First-principles data

chlorinated monoclinic HfO2(-111) slab with a terminal Cl density of 2.3 nm⁻² and a bridging Cl density of 6.9 nm⁻², reaction Ru(tmm)(CO)3 → Ru(tmm)(CO)2* + CO (Ru(tmm)(CO)3 = tricarbonyl(trimethylenemethane)ruthenium), supercell area 1.31 nm², p_gas = 10 Pa
functional: transition-state theory on optB88-vdW//r2SCAN+rVV10
remark: r2SCAN+rVV10 missed its lab check on sticking probabilities; includes the strain of a crowded layer
Arrhenius activation energy at 250 °C, relative to the adsorbed state: 1.75 eV
log10 of the surface reaction rate constant relative to the adsorbed state, k in s⁻¹, T = 250 °C: -2.8
log10 of the reverse rate constant in s⁻¹ at 250 °C: 7.9
log10 γ (γ = reaction probability per collision) at 250 °C: -14.8

amorphous SiO2 with 4.1 OH/nm², reaction O-H* + AlH3(NMe3) → O-AlH2(NMe3)* + H2 (AlH3(NMe3) = trihydrido(trimethylamine)aluminium), supercell area 1.45 nm², p_gas = 10 Pa
functional: transition-state theory on r2SCAN+rVV10
remark: this method missed its lab check on sticking probabilities; one patch of a glass that a learned potential made; the slab has a lower form
Arrhenius activation energy at 250 °C, relative to the adsorbed state: 0.33 eV
log10 of the prefactor of the reaction from the adsorbed state in s⁻¹ at 250 °C: 11.8
log10 of the surface reaction rate constant relative to the adsorbed state, k in s⁻¹, T = 250 °C: 8.6
log10 of the reverse rate constant in s⁻¹ at 250 °C: -5.3
log10 γ (γ = reaction probability per collision) at 250 °C: 0.0

clean TiN(100), reaction [C4H7O2]* + MoO2Cl2 → Cl* + [C4H7O2]MoO2Cl* at a full inhibitor layer of butanoic acid (bound by nPrCOOH → C4H7O2* + ½ H2; 5.6 per nm²), supercell area 1.78 nm², p_gas = 10 Pa
functional: transition-state theory on rev-vdW-DF2//r2SCAN+rVV10
remark: not checked against measurements; from a constrained structure, not a true saddle; the adsorbed precursor is ionized, so this holds only at about one per cell; the constraint may raise the top; with estimated vibrations
Arrhenius activation energy at 400 °C, relative to the adsorbed state: 1.98 eV
log10 of the surface reaction rate constant relative to the adsorbed state, k in s⁻¹, T = 400 °C: -4.3
log10(r_fwd / s⁻¹) per site at 400 °C, reverse reaction neglected: -13.2